When ordered In0.25Al0.25Ga0.5Te0.25Se0.75 in Cm is calculated with PET-OMat-S+D3(BJ) (machine-learned potential), the volume is 27.3 Å³ per atom.